Simulation summary

Within PET-OMat-S (machine-learned potential), HgSe₃TeZn₃ in P3m1 is found to have a shear modulus (Hill average) of 19.10 GPa, a Young's modulus (Hill average) of 50.40 GPa, an elastic constant C11 of 67.67 GPa, an elastic constant C12 of 33.73 GPa, an elastic constant C13 of 31.04 GPa and an elastic constant C33 of 95.48 GPa.
In₂Ru in Fddd was studied in MACE-MPA-0 (machine-learned potential), where its shear modulus (Hill average) equals 37.04 GPa, its Young's modulus (Hill average) equals 100.1 GPa, its Poisson's ratio (Hill average) equals 0.351, its longitudinal speed of sound in a polycrystal equals 4.056 km/s, its transverse speed of sound in a polycrystal equals 1.942 km/s and its elastic Debye temperature equals 245.2 K.
Within MACE-MPA-0 (machine-learned potential), Al₅As₃InP₃ in P3m1 is found to have a shear modulus (Hill average) of 34.92 GPa, a Young's modulus (Hill average) of 91.69 GPa, an elastic constant C11 of 139.9 GPa, an elastic constant C12 of 58.67 GPa, an elastic constant C13 of 47.35 GPa and an elastic constant C33 of 148.5 GPa.
Within Stillinger-Weber (force field), Hg₂Se₇Zn₅ in I4̄m2 is found to have a shear modulus (Hill average) of 24.42 GPa, a Young's modulus (Hill average) of 64.57 GPa, an elastic constant C11 of 101.1 GPa, an elastic constant C12 of 37.34 GPa, an elastic constant C13 of 45.69 GPa and an elastic constant C33 of 84.91 GPa.
Ca₄GeS₆Sn in C2/m was studied in SevenNet-l3i5 (machine-learned potential), where its shear modulus (Hill average) equals 31.07 GPa, its Young's modulus (Hill average) equals 78.06 GPa, its Poisson's ratio (Hill average) equals 0.256, its longitudinal speed of sound in a polycrystal equals 5.421 km/s, its transverse speed of sound in a polycrystal equals 3.105 km/s and its elastic Debye temperature equals 359.3 K.
Within r²SCAN, BaCaTe₂ in P4/mmm is found to have a shear modulus (Hill average) of 20.60 GPa, a Young's modulus (Hill average) of 51.67 GPa, an elastic constant C11 of 61.25 GPa, an elastic constant C12 of 32.41 GPa and an elastic constant C13 of 11.91 GPa.
Within PET-OMat-S (machine-learned potential), WRu3 in Imm2 is found to have a shear modulus (Hill average) of 125.2 GPa, a Young's modulus (Hill average) of 325.9 GPa, a Poisson's ratio (Hill average) of 0.302, a longitudinal speed of sound in a polycrystal of 5.599 km/s, a transverse speed of sound in a polycrystal of 2.983 km/s and an elastic Debye temperature of 408.1 K.
Within PET-OMat-S (machine-learned potential), Ba₃Fe₂NbS₉ in P3̄m1 is found to have a shear modulus (Hill average) of 21.24 GPa, a Young's modulus (Hill average) of 56.99 GPa, an elastic constant C11 of 99.60 GPa, an elastic constant C12 of 44.72 GPa, an elastic constant C13 of 37.77 GPa and an elastic constant C33 of 99.94 GPa.